Calculated properties

| Formula | System | Theory | Remark | Result |
|---|---|---|---|---|
| the reaction Zn(C2H5)2* + WCl6* → Zn(C2H5)2Cl* + WCl5* on W(110) | - | harmonic transition-state theory on r2SCAN+rVV10//rev-vdW-DF2 | the same calculation in rev-vdW-DF2 missed its lab check on barriers; a bond is so stretched that an adsorbate may be little more than its pieces; only an estimate, as no saddle converged | log10 of the site-normalized backward rate constant in s⁻¹ at unit coverages, 300 °C -13.1 |
| 4H-SiC(0001), with one OH on each top Si atom | band of the O-H stretch of weakly hydrogen-bonded OH bonded to Hf and Si (one mode per cell) at the reacting site after the step O-H* + HfCl4 → O-HfCl3* + HCl, 1.0 nm² cell | DFT (PBEsol) | an idealized termination; the product may have lower forms | harmonic vibrational wavenumber ν̃ 3429 1/cm |